Compound & Space group & System & Theory & Fermi-contact part of the iron hyperfine field (HFF) [T] \\
\hline
FeRb$_{3}$O$_{3}$ & #12 & - & r²SCAN, contact part & 18.6 \\
PdFeCa$_{2}$O$_{6}$ & #14 & element: Fe & r²SCAN, contact part & 18.2 \\